* hexagonal Pt2Si3 [P6_3/mmc, #194], substitutional Ni on the Si site (NiSi) (4-fold site), on 1 of 18 sublattice sites: r2SCAN+rVV10 substitution energy 0.41 eV
* monoclinic Fe5Ge3 [C2/c, #15], substitutional Mo on the Fe site (MoFe) (site 1 of 3), on 1 of 20 sublattice sites: PBEsol substitution energy 0.83 eV
* orthorhombic Sn4IrRuCa2 [Amm2, #38], substitutional Hf on the Ca site (HfCa) (next to 3 Ir and 10 Sn), on 1 of 8 sublattice sites: PET-MAD-S 1.6 (machine-learned potential) substitution energy 1.06 eV
* Si-III, Cr at a substitutional site (CrSi), on 1 of 64 sublattice sites: PBEsol substitution energy 1.46 eV
* tetragonal ZnPd4Ba2As3 [P-4m2, #115], substitutional Cu on the Pd site (CuPd) (site 2 of 3), on 1 of 16 sublattice sites: HSE06 substitution energy 0.54 eV
* Zn6S3SeTe2 [P1], Cl substituting for S (site 1 of 3), 1 in 6: PBEsol substitution energy 1.24 eV
* CaMg8Pd4 [C2/m], Cu substituting for Pd, 1 in 8: PBEsol substitution energy 1.31 eV
* Ti5Sn3 [P63/mcm], Lu substituting for Sn, 1 in 12: r2SCAN substitution energy 2.62 eV
* tetragonal CuAu14Mg [P4/mmm, #123], substitutional Ag on the Au site (AgAu) (site 4 of 5), on 1 of 28 sublattice sites: r2SCAN+SOC (remark: doubtful: it includes the strain energy of another functional's geometry) substitution energy 0.08 eV
* rhombohedral Zr2Al4C5 [R-3m, #166], substitutional Au on the Zr site (AuZr), on 1 of 8 sublattice sites: r2SCAN+SOC substitution energy 7.09 eV
* hexagonal Pt3Ru3MoTa [P-6m2, #187], substitutional Cu on the Pt site (CuPt), on 1 of 9 sublattice sites: TM (remark: doubtful: it includes the strain energy of another functional's geometry) substitution energy 0.97 eV
* hexagonal Sc2S [P6_3mc, #186], substitutional Se on the S site (SeS), on 1 of 8 sublattice sites: WC (remark: doubtful: it includes the strain energy of another functional's geometry) substitution energy 1.13 eV
* monoclinic InAg2Se2S [Cc, #9], substitutional Cd on the In site (CdIn), on 1 of 6 sublattice sites: HSE06 substitution energy 1.24 eV
* tetragonal Al11Hf5 [P4mm, #99], substitutional Zn on the Al site (ZnAl) (site 2 of 7), on 1 of 22 sublattice sites: r2SCAN substitution energy 0.09 eV
* In2Ga2P3As [Pm], Ge substituting for In (site 1 of 4), 1 in 8: PBEsol substitution energy 0.97 eV
* HfZrCS [P-3m1], Br substituting for S, 1 in 8: SG4 (remark: doubtful: it includes the strain energy of another functional's geometry) substitution energy 2.24 eV